## loss of CF<sub>3</sub> from P(CF<sub>3</sub>)<sub>2</sub> to give P(CF<sub>3</sub>) in the gas phase
CCSD(T)//ωB97X-D3(BJ) results
remark: not checked against measurements
dissociation energy at 0 K: 2.74 eV

## gas-phase dissociation Ni(vtms)(CO)3 → Ni(CO)3 + SiMe3(vinyl), vtms: vinyltrimethylsilane
B2GP-PLYP-D3(BJ)//ωB97X-D3(BJ) results
remark: not checked against measurements
dissociation energy at 0 K: 1.29 eV

## gas-phase dissociation MgCp(OSiMe3) → MgCp + OSiMe3
r²SCAN-D4//ωB97X-D3(BJ) results
remark: not checked against measurements
dissociation energy at 0 K: 4.76 eV

## gas-phase dissociation HfH(NMe2)2 → Hf(NMe2)2 + H
CCSD(T)//ωB97X-D3(BJ) results
remark: not checked against measurements
dissociation energy at 0 K: 2.82 eV

## gas-phase dissociation Ga(NH2)(NHtBu)2 → Ga(NHtBu)2 + NH2
B2GP-PLYP-D3(BJ)//ωB97X-D3(BJ) results
remark: not checked against measurements
dissociation energy at 0 K: 3.76 eV

## gas-phase dissociation Cr(CO)4(NCMe) → Cr(CO)4 + MeCN, NCMe: acetonitrile
PBE0-D3(BJ)//ωB97X-D3(BJ) results
remark: not checked against measurements
dissociation energy at 0 K: 1.44 eV

## gas-phase dissociation Ru(CO)2(tBu-dad) → Ru(CO)2 + tBu-dad, tBu-dad: 1,4-di-tert-butyl-1,4-diazabutadiene
PBE0-D3(BJ)//ωB97X-D3(BJ) results
remark: not checked against measurements; a ground state's spin is unsure
dissociation energy at 0 K: 2.96 eV

## gas-phase dissociation Si(NH2)(OMe)3 → Si(NH2)(OMe)2 + OCH3
CCSD(T)//ωB97X-D3(BJ) results
remark: not checked against measurements
dissociation energy at 0 K: 5.38 eV